At the r2SCAN meta-GGA level, Cu substituting for Ga in GaN (q = -2) (remark: such values missed their lab check) shows an initial-state N 1s core-level shift ΔEB with respect to the perfect crystal for the atom at 2.0 Å from the defect centre of -1.49 eV and a N 1s binding-energy shift from the defect-free crystal in the initial-state approximation (average of 3 atoms 2.1 Å from the defect center) of -1.56 eV. According to r2SCAN meta-GGA, a defect pair of Si substituting for B and Al substituting for B in h-BN (at the experimental lattice parameters, charge state -1) (remark: such values missed their lab check) has an initial-state N 1s core-level shift (CLS, binding-energy scale) from pristine bulk for one atom in the shell 3.2 Å from the defect center, higher in value of the shell's 2 site classes of -1.35 eV, an initial-state N 1s core-level shift ΔEB with respect to the perfect crystal for the atom at 3.8 Å from the defect centre of -1.41 eV and an initial-state N 1s core-level shift ΔEB with respect to the perfect crystal for the atom at 4.0 Å from the defect centre of -1.51 eV.